formula & system & theory & remark & result \\
\hline
clean Si(100)-p(2×2) with buckled dimers & one impact of a neutral 15 eV Ar atom, incidence: normal, impact parameters: 1.79 Å (first-layer Si) and 0.84 Å (Si, 1.4 Å deep), slab temperature: 0 K, depth origin: topmost host atom, positive downward & r2SCAN molecular dynamics & one trajectory, not a mean & kinetic energy of the substrate at t = 44.7 fs 2.08 eV; kinetic energy of the substrate at t = 53.8 fs 3.15 eV; kinetic energy of the substrate at t = 84.1 fs 5.19 eV; kinetic energy of the substrate at t = 108.1 fs 4.33 eV; kinetic energy of the substrate at t = 126.1 fs 4.00 eV; kinetic energy of the substrate at t = 162.1 fs 3.69 eV \\
bare W(110) surface & one impact of a neutral 25 eV Ar atom, incidence: normal, impact parameters: 0.87 Å (first-layer W) and 0.84 Å (W, 2.1 Å deep), slab temperature: 0 K, depth origin: topmost host atom, positive downward & r2SCAN molecular dynamics & one trajectory, not a mean & kinetic energy of the substrate at t = 1.2 fs 0.00 eV; kinetic energy of the substrate at t = 7.1 fs 0.00 eV; kinetic energy of the substrate at t = 13 fs 0.00 eV; kinetic energy of the substrate at t = 19 fs 0.00 eV; kinetic energy of the substrate at t = 25.3 fs 0.11 eV; kinetic energy of the substrate at t = 30 fs 1.60 eV \\
bare Pt(111) surface & one impact of a neutral 6.8 eV Xe atom, approach at 45° from perpendicular, extrapolated incoming path passing two first-layer Pt atoms at 1.53 and 1.54 Å, target temperature 0 K, depth increasing inward from the highest host atom & r2SCAN molecular dynamics & one trajectory, not a mean & kinetic energy of the substrate at t = 393.9 fs 1.12 eV \\
graphite(0001) surface & one impact of a neutral 36 eV Ar atom, θ_i = 0° from the normal, aim point 0.1 Å off the center of the widest top-layer gap, impact parameter b = 1.32 Å (top C) and 1.36 Å (top C), T_slab = 0 K, depth = 0 at the topmost host atom, positive downward & r2SCAN molecular dynamics & one trajectory, not a mean & kinetic energy of the substrate at t = 59.1 fs 19.12 eV; kinetic energy of the substrate at t = 76.5 fs 16.92 eV; kinetic energy of the substrate at t = 92.1 fs 11.39 eV; kinetic energy of the substrate at t = 107.7 fs 13.63 eV; kinetic energy of the substrate at t = 148.7 fs 14.58 eV; kinetic energy of the substrate at t = 189.8 fs 11.14 eV \\
amorphous SiO2 slab bearing 1.4 free OH groups per square nanometer & one impact of a neutral 25 eV H atom, incident along the normal, aimed at a point 0.1 Å from the highest Si atom, on a line that passes 1.28 Å from O at the top and 1.96 Å from H 0.1 Å above the top, slab at 0 K, depths below the host's highest atom, negative above it & r2SCAN molecular dynamics & the pseudopotentials make the closest collision's repulsion too low; one trajectory, not a mean; a learned potential made the glass & kinetic energy of the substrate at t = 0.1 fs 0.00 eV; kinetic energy of the substrate at t = 1 fs 0.00 eV; kinetic energy of the substrate at t = 2 fs 0.00 eV; kinetic energy of the substrate at t = 2.9 fs 0.00 eV; kinetic energy of the substrate at t = 3.9 fs 0.04 eV; kinetic energy of the substrate at t = 4.6 fs 0.60 eV \\
bare m-HfO2(-111) surface & one impact of a neutral 15 eV Ar atom, incident along the normal, aimed at a point 0.1 Å from the highest atom, which is O, on a line that passes 0.10 Å from O at the top and 1.82 Å from Hf 0.9 Å below the top, slab at 0 K, depths below the host's highest atom, negative above it & r2SCAN molecular dynamics & one trajectory, not a mean & kinetic energy of the substrate at t = 93.8 fs 4.74 eV; kinetic energy of the substrate at t = 120.8 fs 5.84 eV; kinetic energy of the substrate at t = 162.8 fs 5.81 eV; kinetic energy of the substrate at t = 204.8 fs 4.54 eV \\
rearranged form of amorphous Si3N4 with F and NH & one impact of a neutral 25 eV Ar atom, incident along the normal, aimed at a point 0.1 Å from the middle of the widest gap between the top atoms, on a line that passes 0.24 Å from H 1.7 Å below the top and 0.37 Å from N 2.5 Å below the top, slab at 0 K, depths below the host's highest atom, negative above it & r2SCAN molecular dynamics & the total energy wasn't well conserved; one trajectory, not a mean; a learned potential made the glass & kinetic energy of the substrate at t = 264.9 fs 6.88 eV \\
monolayer of MoS2 & one impact of a neutral 25 eV Ar atom, incident along the normal, on a line that passes 1.44 Å from S at the top and 1.89 Å from S at the top, slab at 0 K, depths below the host's highest atom, negative above it & r2SCAN molecular dynamics & one trajectory, not a mean & kinetic energy of the substrate at t = 682.7 fs 6.15 eV \\